Calculated properties

RPBE on r²SCAN geometries run on an extra Hf atom in amorphous Ru50Zr50, relaxed from the largest voids, mean over sites (remark: not checked against measurements; a learned potential made the glass; other atoms move most in some hops) finished: solution energy at the easiest hop's saddle (against bulk Hf) = 1.04 eV
RPBE on r²SCAN geometries run on Ga atom dissolved interstitially in amorphous W2C, relaxed from the largest voids, mean over sites (remark: the same calculation in r2SCAN missed its lab check; a learned potential made the glass; an estimate, as the glass settled further at some sites; other atoms move most in some hops; single hops understate the barrier to diffusion) finished: solution energy at the easiest hop's saddle (against bulk Ga) = 3.35 eV
PBEsol on r²SCAN geometries run on K atom dissolved interstitially in amorphous Ta36Si14N50, relaxed from the largest voids, mean over sites (remark: the same calculation in r2SCAN missed its lab check; a learned potential made the glass; the glass settled further at some sites; an estimate, as the glass settled further at some sites; single hops understate the barrier to diffusion) finished: solution energy at the easiest hop's saddle (against bulk K) = 3.25 eV
RPBE on r²SCAN geometries run on Re atom dissolved interstitially in amorphous Ni55W45, relaxed from the largest voids, mean over sites (remark: not checked against measurements; a learned potential made the glass; other atoms move most in some hops) finished: solution energy at the easiest hop's saddle (against bulk Re) = 2.67 eV